## near-interface V_O–F defect in the m-HfO₂(001)/a-SiO₂ stack, 5.9 Å from interface 1 in m-HfO₂
TASK results
remark: one site in one model; the same calculation in HSE06 missed its lab check
defect level (+1/0) measured from the valence band edge of monoclinic HfO₂: 5.17 eV
defect level (0/-1) measured from the valence band edge of monoclinic HfO₂: 5.31 eV